Computed values

With PBEsol, we obtain for Pca2₁ ZrO$_2$:C (3.12% anion-site substitution, 3.12% of O sites vacant for charge compensation) (mechanically free, Zr$_{32}$C$_2$O$_{60}$ cell, monodomain, long axis as 1, polarization as 3, sign of P taken from the fluorite reference) (remark: not checked against measurements) a piezoelectric constant d33 of -1.0 pm/V, a piezoelectric constant d31 of -0.1 pm/V, a piezoelectric constant d32 of -2.7 pm/V, a piezoelectric constant d15 of -0.4 pm/V, a piezoelectric constant d24 of 14.3 pm/V and a piezoelectric constant d33,f of a clamped film (along c) of -2.01 pm/V.

Calculations on Be and Zr co-doped wurtzite GaN (25% and 25% of cation sites, respectively) (unstressed single-domain crystal, disorder represented by a single Ga$_{24}$Be$_{12}$Zr$_{12}$N$_{48}$ quasirandom cell) with PBEsol (remark: the same calculation in r2SCAN+rVV10 missed its lab check) yield a piezoelectric constant d33 of 10.9 pm/V, a piezoelectric constant d31 of -4.3 pm/V, a piezoelectric constant d15 of -1.9 pm/V and a piezoelectric constant d33,f of a clamped film (along c) of 6.87 pm/V.